First-principles data

Task: estimate the rVV10 result for a neutral Se-on-Sn antisite (site 3 of 4) in S2SeSn2Te [P1, #1] (calculated in a cell of 24 atoms).
Answer: average outward displacement of the defect's nearest neighbors 0.005 Å and displacement d_max of the most displaced host atom 0.099 Å